Simulation summary

Crystal  Symmetry  Case  Theory  Remark  Result
ZnAu2Y3  -  (110) thin film, ca. 13 Å thick  LDA  -  work function 3.61 eV
InPd14Mg  P4/mmm  neutral hydrogen interstitial, 32-atom host supercell, chemical potentials taken from the elemental phases  MS-PBEl  doubtful: it includes the strain energy of another functional's geometry  formation energy -0.02 eV
CdPSe2S  -  substitutional bromine impurity at the selenium site in a sheet, 1 out of 12  N12  doubtful: it includes the strain energy of another functional's geometry  substitution energy 0.48 eV
Zn2AgAu2Ca(11-20) surface  P-3m1  thickness t = 8.9 Å  HSE06  doubtful: it includes the strain energy of another functional's geometry  surface energy 0.91 J/m2